{"formula": "Li3NaSe2", "sg": "P-4m2", "xc": "hybrid DFT (HSE06)", "magnetic moment [μB per atom]": 0.00}
{"formula": "Re2MgSr4O12", "sg": "P-1", "xc": "DFT (r2SCAN)", "magnetic moment [μB per atom]": 0.00}
{"formula": "D022 Ni3Nb", "xc": "r2SCAN+rVV10", "magnetic moment [μB per atom]": 0.00}
{"formula": "CsNiAs", "sg": "Pnma", "xc": "DFT (r2SCAN)", "remark": "the magnetic order is undecided", "magnetic moment [μB per atom]": 0.00}
{"formula": "NaHgPO4", "sg": "Cmcm", "xc": "DFT (r2SCAN)", "magnetic moment [μB per atom]": 0.00}
{"formula": "LiNi2Sn", "sg": "Fm-3m", "xc": "r2SCAN+rVV10", "magnetic moment [μB per atom]": 0.00}
{"formula": "PbBiO5P", "sg": "C2/m", "xc": "DFT (r2SCAN)", "magnetic moment [μB per atom]": 0.00}
{"formula": "CsCl-type ZnY", "xc": "r2SCAN+rVV10", "magnetic moment [μB per atom]": 0.00}
{"formula": "ScUSi", "sg": "P4/nmm", "xc": "DFT (r2SCAN)", "remark": "the magnetic order is undecided", "magnetic moment [μB per atom]": 0.00}
{"formula": "C49 HfSi2", "sg": "Cmcm", "xc": "DFT (r2SCAN)", "magnetic moment [μB per atom]": 0.00}
{"formula": "thortveitite-type Ca2As2O7", "xc": "DFT (r2SCAN)", "magnetic moment [μB per atom]": 0.00}
{"formula": "BaB2O4", "sg": "Pbcn", "xc": "DFT (r2SCAN)", "magnetic moment [μB per atom]": 0.00}
{"formula": "Ta2TcRhAs2", "sg": "P21/m", "xc": "DFT (PBEsol)", "magnetic moment [μB per atom]": 0.00}
{"formula": "NiEuC2", "sg": "Amm2", "xc": "DFT (r2SCAN)", "magnetic moment [μB per atom]": 1.75}
{"formula": "NiTbGe2", "sg": "Cmcm", "xc": "DFT (r2SCAN)", "remark": "4f moments left out", "magnetic moment [μB per atom]": 0.00}
{"formula": "Ir4SrBa", "sg": "F-43m", "xc": "DFT (PBE)", "magnetic moment [μB per atom]": 0.00}
{"formula": "YRh3B2", "sg": "P6/mmm", "xc": "DFT (r2SCAN)", "magnetic moment [μB per atom]": 0.00}
{"formula": "AlSr2AsO6", "sg": "Fm-3m", "xc": "r2SCAN+rVV10", "magnetic moment [μB per atom]": 0.00}
{"formula": "Ra2HgP2", "sg": "Ibam", "xc": "r2SCAN+rVV10", "magnetic moment [μB per atom]": 0.00}
{"formula": "GaIrCa2C6", "sg": "Pmmm", "xc": "DFT (r2SCAN)", "magnetic moment [μB per atom]": 0.00}
{"formula": "SnGa3Zr2", "sg": "Pmma", "xc": "DFT (r2SCAN)", "magnetic moment [μB per atom]": 0.00}
{"formula": "InCe3", "sg": "Pm-3m", "xc": "DFT (PBE)", "magnetic moment [μB per atom]": 0.84}
{"formula": "Tb2NiN", "sg": "P63/mmc", "xc": "DFT (PBEsol)", "remark": "4f moments left out", "magnetic moment [μB per atom]": 0.00}
{"formula": "Ba2ThC6", "sg": "P21/c", "xc": "r2SCAN+rVV10", "magnetic moment [μB per atom]": 0.00}
{"formula": "epsilon-ZnO2H2", "xc": "r2SCAN+rVV10", "magnetic moment [μB per atom]": 0.00}
{"formula": "AlGaS3", "sg": "Cc", "xc": "HSE06+D3", "magnetic moment [μB per atom]": 0.00}
{"formula": "ε-TiH2", "sg": "I4/mmm", "xc": "r2SCAN+rVV10", "magnetic moment [μB per atom]": 0.00}
{"formula": "Zr2CsAs3", "sg": "P-3m1", "xc": "DFT (r2SCAN)", "magnetic moment [μB per atom]": 0.00}
{"formula": "NiScP", "sg": "Pnma", "xc": "DFT (r2SCAN)", "magnetic moment [μB per atom]": 0.00}
{"formula": "Rh2KSb2", "sg": "I4/mmm", "xc": "r2SCAN+rVV10", "magnetic moment [μB per atom]": 0.00}
{"formula": "Ga3LiO5", "sg": "C2/m", "xc": "DFT (r2SCAN)", "magnetic moment [μB per atom]": 0.00}
{"formula": "SnPdPr", "sg": "P-62m", "xc": "DFT (r2SCAN)", "remark": "4f moments left out", "magnetic moment [μB per atom]": 0.00}